Simulation summary

crystal, space group, case, theory, remark, a_iso(¹⁴N) [MHz], ¹⁴N anisotropic hyperfine constant b (A∥ = a + 2b) [MHz], ¹⁴N quadrupole coupling constant e²qQ/h [MHz], site spin magnetisation (Voronoi-cell integration) [electrons]
beta-Si3N4, P63/m, "Si on N's site next to interstitial H, charge +1, spin 1/2, on the N site with 3 Si at a mean 1.74 Å, about Cs symmetry, nucleus: N with 3 Si at 1.75 to 1.77 Å, 2.57 Å from the atom with the most spin, mean of 2 alike", DD-PBE0 on HSE06 geometries, this charge is never the stable one, 26.8, 6.42, -1.87, 0.123